{"formula": "FePtNi2", "sg": "Pmmm", "case": "-1.2% biaxial strain in the (001) plane", "xc": "PET-OMat-S (machine-learned potential)", "energy relative to the unstrained structure [meV atom⁻¹]": 3.623, "average in-plane stress (σxx + σyy)/2 (tensile > 0) [GPa]": -3.932}